When InGaZnO4 in the R3m structure with 11.1% Sc occupancy of the In positions (dopant density 1.4×10²¹ cm⁻³) (crystal with Ga and Zn in separate layers, periodic array of neutral dopants, at the undoped r2SCAN lattice, no spin-orbit coupling) is calculated with r2SCAN (remark: not checked against measurements), the electron–dopant scattering potential (rms matrix element × cell volume) for states 0.73 Å⁻¹ apart and 1.51 eV from the band edge is 41 eV Å³.

We ran r2SCAN on HSE06 geometries on a pair made of substitutional F on the O site and substitutional N on the O site in zircon (ZrSiO4) (charge +1, spin 1/2, about Cs symmetry, nucleus: O with 1 Si at 1.63 Å and 2 Zr at 2.12 to 2.33 Å, 2.99 Å from the atom with the most spin, mean of 2 alike) and found that its quadrupolar coupling constant χ of oxygen-17 is -2.69 MHz and its ∫(ρ↑ − ρ↓) dV over the atom's Voronoi cell is 0.014 electrons.

We ran PBEsol on r2SCAN geometries on the Ga PKA in GaP (gallium monophosphide) (F-43m, #216) (bonded to 4 P, 144-atom cell at 0 K, kicked along [0.34 0.92 -1], 49° from pointing at a bonded neighbour, on a line that passes 1.0 Å from the Ga atom 3.7 Å ahead, one trajectory after a recoil of 11.9 eV) (remark: not checked against measurements) and found that its trajectory maximum of E_pot − E_pot(perfect crystal) is 8.41 eV.

When a pair made of a substitutional Zn dopant and interstitial Li in Si (elemental silicon) (charge 0, spin 1/2, about C1 symmetry, nucleus: Si with 4 Si at 2.35 to 2.36 Å, 3.81 Å from the atom with the most spin) is calculated with r2SCAN on HSE06 geometries (remark: probably depends on the cell's size), the ∫(ρ↑ − ρ↓) dV over the atom's Voronoi cell is 0.020 electrons.

When substitutional Ti (Si site) at the (011) twin boundary of NiSi in the MnP structure (1.51 solute atoms per nm²) is calculated with LAK + Landauer transport (remark: the same calculation in r2SCAN missed its lab check on pure metals' clean boundaries; the solute hardly binds there; the solute's site lies off the boundary plane; may not be converged), the solute contribution to the specific grain boundary resistance is 0.050 fΩ m², the specific resistance (resistance × area) is 1.93 fΩ m², the average electron reflection coefficient is 51.9 % and the areal Landauer conductance is 0.2689 ×10¹⁵ S/m².

We ran HSE06 (relaxed in HSE06) on O_i in a-In-Ga-O (In:Ga = 1:1) (at a site where it rests at charge 0 as a peroxide ion, with O bonded to In at 2.26 Å, In at 2.31 Å, In at 2.41 Å, and O bonded to In at 2.16 Å, In at 2.30 Å) (remark: a learned potential made the glass; not checked against measurements, and a related check on crystals missed; one site in one model) and found that its transition level (0/2-) above Ev is 1.50 eV.

When aqueous-phase Ti–O bond scission in the TiO2 cluster model Ti(OH)3-OTi(OH)3 by HO2⁻ without O–O cleavage in the anion (3 further explicit waters, etchant at 1 mol/L, a path on which the metal first binds the new group) is calculated with r2SCAN-D4/SMD//B3LYP-D4 (remark: this method missed its lab check; in ωB97M-V/SMD it lies below a neighboring minimum, so is no barrier from that side; includes the metal's uptake of water; the metal may hold too few waters; forms with a further bridge, which can be much lower, were left out), the Gibbs energy ΔG of transition state 3 (hydrogen transfer step) with respect to infinitely separated reactants at 25 °C is -59.2 kJ/mol.

We ran r2SCAN on BaSnO3 (barium metastannate) (Pm-3m, #221) (cubic perovskite structure, in tension along [111], other stresses relaxed) and found that its volume strain εV in tension at ε = 1% is 0.5 %, its volume strain εV in tension at ε = 2.5% is 1.4 %, its volume strain εV in tension at ε = 5% is 2.8 %, its volume strain εV in tension at ε = 7.5% is 4.3 % and its volume strain εV in tension at ε = 10% is 5.8 %.

When bcc W symmetric tilt Σ9 (114)/[1-10] GB with Al solute (one solute atom per 0.85 nm²) is calculated with RPBE (remark: only its sign in r2SCAN was checked against measurements), the Rice-Wang ΔW_sep per solute, no solute migration to a better surface site after cleavage (< 0 embrittling) is -1.09 eV.

When Bi_5/ML-MoTe2 (ML = monolayer) (unreacted with the surface) is calculated with r2SCAN+rVV10 (remark: this method missed its lab check), the energy of the heaped or upright form relative to the flat-lying form is -0.99 eV.

We ran LAK on r2SCAN geometries on an In atom (with a share of the trapped electrons; neighbours O at 2.06, 2.13, 2.25 and 2.27 Å; nearest metal Zn at 3.18 Å; 1.96 Å from the defect) at an O vacancy with one H 3.2 Å away (charge -1; as H on metal; the missing O was bonded to 1 In, 1 Ga and 1 Zn; the metals nearest to the vacant site are In at 1.7 Å, In at 2.0 Å, In at 2.3 Å, Zn at 2.3 Å and Zn at 3.7 Å) in amorphous In-Ga-Zn-O (In:Ga:Zn = 5:1:6) (remark: such values missed their lab check, which had only other elements; a learned potential made the glass; the structure isn't a minimum in HSE06; metals trap two of the electrons, and in HSE06 such forms are almost never as stable as charge +1) and found that its QCC C_Q for In-115 is 249 MHz and its ηQ is 0.61.

We ran r2SCAN+rVV10 on the reaction PH2* → PH* + H* (decomposition of an adsorbed fragment; the group's H moves to a surface Si atom that is two bonds from its site) at the two atoms of one dimer (Si-PH2 and Si-H) on otherwise bare Si(001)-2×1 with one C atom in the nearest like top site that isn't bonded to the site (2.36 nm² cell) (remark: a bare dimer is flat rather than buckled in some state) and found that its d(H–Si) at the TS (bond formed) is 1.70 angstrom, its R(P-H) in the transition-state geometry, bond broken is 1.87 angstrom and its lower bound on the imaginary vibrational wavenumber of the transition state is 1119 cm⁻¹.

When the reaction Ge-O + HBr → Ge-Br + H-O of one molecule with one Ge-O bond in GeO2 (amorphous) (lowest found in a search over such bonds) is calculated with PBE0-D3(BJ) on r2SCAN+rVV10 geometries (remark: barely checked against measurements; a learned potential made the glass; probably about 0.2 eV too low, to judge by coupled cluster on molecules; the attacked bond doesn't fully break; a higher saddle may lie on the way), the TS energy (relative to the isolated molecule and bare glass) is 0.05 eV.

We ran HSE06 ΔSCF on an O atom (bonded to 4 Hf at 2.21 to 2.32 Å; 2.9 Å from the defect's centre; 3.2 Å into the amorphous HfO2 from the interface) at an O vacancy (charge +2; 0.4 Å into the amorphous HfO2 from the interface) in a stack of amorphous HfO2/amorphous In3GaZn2O8 heterostructure (remark: atoms' shifts narrowly missed their lab check; one small model of the interface; includes a wider rearrangement of the stack; atoms move off their sites) and found that its O 1s core-electron binding energy shift (ΔCEBE), zeroed at the interior average of the amorphous HfO2 film without the defect is 0.28 eV.

We ran PBEsol on random substitution of rhodium by zirconium in Rh (elemental rhodium) (Fm-3m, #225) (2.9 per 100 lattice sites) and found that its Fermi-level DOS per atom is 1.2 states/(eV atom).

We ran harmonic transition-state theory on rev-vdW-DF2 on MoO2Cl2(ads) → MoOCl2(ads) + O(ads) on Mo3Si(110) (Si termination, Cl precoverage 7.4 nm⁻²) (1.35 nm² cell) (remark: this method missed its lab check on clean surfaces' barriers; the layer rearranges into a higher form than its reference, and a lower one may exist; may be too fast, as any rise to the separated fragments isn't counted) and found that its log10 of the forward rate constant in s⁻¹ at 200 °C is 9.0, its log10 of the forward rate constant in s⁻¹ at 300 °C is 9.7 and its log10 of the forward rate constant in s⁻¹ at 400 °C is 10.2.

When an O atom (bonded to 4 In; 3.38 Å from the defect) at an O vacancy (charge +2; the missing O was bonded to 3 In; nearest metals In at 2.2 Å, In at 2.4 Å, In at 2.6 Å, In at 3.0 Å and In at 3.4 Å) in a-In2O3 is calculated with r2SCAN (remark: such values missed their lab check; a learned potential made the glass), the oxygen-17 quadrupolar coupling C_Q is 1.79 MHz and the ηQ is 0.72.

When (Ba,Nb)-codoped ZrO2 in the non-polar Pbcn phase, with Ba on 6.25% and Nb on 12.5% of cation sites (stress-free, one quasi-random Zr26Nb4Ba2O64 cell) is calculated with PBEsol (remark: not checked against measurements), the energy relative to the polar o-phase (Pca2_1) is 19.3 meV per formula unit.

When Na on Ru's site in Ru2Al3 (I4/mmm) (rich limits set by the pure elements or spontaneous vacancies, ignoring other compounds) is calculated with optB86b-vdW on r2SCAN geometries (remark: not checked against measurements), the Na impurity formation energy in the Ru-rich limit, referenced to bulk Na is 3.31 eV and the Na impurity formation energy in the Al-rich limit, referenced to bulk Na is 1.64 eV.

We ran rev-vdW-DF2 on Ni(CH3C(CH2)CH3)Cl adsorbed on Al-terminated Ni2Al3(10-11) (remark: some starts fell apart, so it may be short-lived) and found that its sum of net atomic Bader charges over the adsorbate is -1.96 e, its adsorption-induced work function shift Δφ for a surface area of 1.21 nm² per adsorbate is -0.22 eV and its upper end of the adsorbate's harmonic vibrational spectrum is 3029 cm⁻¹.

When F on O's site in amorphous In-Ga oxide (In:Ga = 2:1) (at an O site originally bonded to Ga at 1.90 Å, In at 2.03 Å, In at 2.18 Å) is calculated with r2SCAN (remark: a learned potential made the glass; not checked against measurements; one site in one model), the Fermi level, counted upwards from the conduction band minimum, at which the ion takes two electrons and parts into a neutral O vacancy and a distant ion (charge +1) is 1.09 eV.

When an O atom (bonded to 4 Zn; 2.80 Å from the defect) at interstitial H (charge +1; as a hydroxyl; nearest metals Zn at 2.4 Å, Zn at 2.4 Å, Zn at 2.5 Å, Zn at 2.6 Å and Zn at 2.8 Å) in gallium zinc oxide (amorphous, 1 Ga per 5 Zn) is calculated with HSE06 on r2SCAN geometries (remark: such values missed their lab check; a learned potential made the glass; includes a lasting rearrangement of the glass), the oxygen-17 quadrupolar coupling C_Q is 2.21 MHz.

When the reaction SiH3N(CH3)2* → SiH2N(CH3)2* + H* on Si-terminated IrSi(011) (axes b < a < c) precovered with 7.6 Cl per nm² (1.57 nm² cell) is calculated with RPBE//rev-vdW-DF2 (remark: it may split as it lands; the layer rearranges into a higher form than its reference, and a lower one may exist; the reactant is unbound in this method, so this means little), the reaction barrier measured from the adsorbed reactant is 2.03 eV.

When a pair made of substitutional Y on the Al site and an O interstitial in sapphire (aluminum(III) oxide) (charge +1, spin 1/2, about C1 symmetry, nucleus: Al with 6 O at 1.79 to 2.09 Å, 2.71 Å from the atom with the most spin) is calculated with HSE06, the ²⁷Al CQ is 4.28 MHz, the quadrupolar asymmetry parameter ηQ is 0.61 and the ∫(ρ↑ − ρ↓) dV over the atom's Voronoi cell is 0.001 electrons.